Simulation summary

| compound | space group | system | theory | remark | result |
|---|---|---|---|---|---|
| MgZnO$_{2}$ | Pmc2$_{1}$, orthorhombic | Si interstitial, atomically ordered alloy | r²SCAN with HSE06 band edges | a lower state may be missing; a further charge may be stable | most positive stable charge 4 e; lowest stable net charge 1 e |
| OH-terminated amorphous HfO$_{2}$ (6.7 OH nm⁻²) | - | reaction O-H* + TiCl4 → O-TiCl3* + HCl (first ligand exchange), computational cell spanning 1.19 nm^2 | r²SCAN+rVV10 | not checked against measurements; one patch of a glass that a learned potential made | adsorption energy prior to reaction (negative values indicate binding) -2.14 eV; reaction energy from separated reactants to separated products -0.75 eV; reaction energy from separated reactants to separated products at the most favorable site found -1.48 eV |